Simulation summary

Q: What does r2SCAN give for Ga₃Pt₂Ti₃ (#189)?
A: The saturation magnetization is 0.031 T and the spin polarization at the Fermi level is 2 %.

Q: What does r2SCAN give for Co3RhIr2 (P21/m)?
A: The saturation magnetization is 1.21 T and the spin polarization at the Fermi level is -59 %.

Task: estimate the r2SCAN result for Zn₄PdZr₅ (#123).
Answer: saturation magnetization 0.051 T and spin polarization at the Fermi level 2 %

Task: estimate the r2SCAN result for ScHf2P (Cmcm).
Answer: saturation magnetization 0.12 T and spin polarization at the Fermi level 9 %